Formula	Symmetry	Case	Functional	Remark	Result
tetradymite-type Bi2Te2Se	-	I on the Se site (I(Se)), 1 of 7 replaced	HSE06+D3(BJ)	doubtful: it includes the strain energy of another functional's geometry	substitution energy E_sub 0.53 eV
chalcopyrite copper gallium disulfide	-	Al on the Cu site (Al(Cu)), 1 of 10 replaced	AM05	doubtful: it includes the strain energy of another functional's geometry	substitution energy E_sub 1.75 eV
Sc-Hf-Cu compound Sc2HfCu	P4/mmm	(110) slab, 4.4 Å thick layer	GGA-PBEsol	-	DOS near E_F (about ±0.2 eV) 1.252 states/eV per atom
YGeS	P4/nmm	-	optB86b-vdW	-	DOS near E_F (about ±0.2 eV) 0.348 states/eV per atom
TiSn3S8 (titanium tin sulfide)	P3m1	-	r2SCAN+rVV10	-	calculated largest gap near E_F 0.798 eV; calculated energy gap between occupied and unoccupied states 0.798 eV
Sr2PdCu4Sb3 (strontium palladium copper antimonide)	C222	Ga on the Sb site (Ga(Sb)) (4-fold site), 1 of 9 replaced	HSE	-	substitution energy E_sub 0.85 eV
Cd4HgS4Te(100) surface	Imm2	8.5 Å thick layer	HSE	-	calculated VBM–CBM gap 1.63 eV
InGaB2As4(010) surface	P1	9.2 Å thick layer	r²SCAN	-	E_vac − E_VBM 5.16 eV
CsCdBiBr6	P312	(11-20) surface, 14.5 Å film	r²SCAN	-	E_surf 0.14 J/m^2
Ti4TaNbP2	Amm2	-	r²SCAN	-	atomic volume 15.5 Å3/atom
InAl2P2Sb(100) surface	I-4m2	6.2 Å thick layer	PET-OMAD-S (machine-learned potential)	-	E_surf 0.75 J/m^2
K2Li2ThS4 (potassium lithium thorium sulfide)	C2/m	Ca on the K site (Ca(K)), 1 of 8 replaced	r2SCAN+rVV10	doubtful: the moment doesn't fit the electron count, so bands are partly filled on this k-mesh	calculated largest gap near E_F 2.496 eV; calculated energy gap between occupied and unoccupied states 0.000 eV
Ti-V compound Ti3V	-	(110)-oriented film, about 11 Å thick, with tantalum in place of the outermost titanium	HSE	-	DOS near E_F (about ±0.2 eV) 1.040 states/eV per atom
MoReS4 (molybdenum rhenium sulfide)	Pm	-	r2SCAN+D3(BJ)	-	atomic volume 17.9 Å3/atom
Ga3BP4	P-4m2	Sn on the Ga site (Sn(Ga)) (site 2 of 2), 1 of 12 replaced	HSE	doubtful	calculated largest gap near E_F 1.370 eV; net magnetic moment of the simulation cell (spin only) 0.000 μB; largest atomic spin magnetic moment 0.000 μB
Ag-Hg compound Ag3Hg	Pm-3m	Al on the Hg site (Al(Hg)), 1 of 8 replaced	r²SCAN	-	DOS near E_F (about ±0.4 eV) 0.262 states/eV per atom